Calculated properties

Calculations on Mo₆Ta₅Ti (space group No. 71) with DFT-r2SCAN yield a unscreened plasma energy of free electrons of 7.04 eV, a least unscreened plasma energy over polarisations of 6.74 eV, a lowest plasmon of 11.22 eV, a plasmonic quality −ε1/ε2 at 633 nm of 0.14, a sunlight absorbed by an opaque piece of 33 % and a daylight through a 10 nm film of 26 %.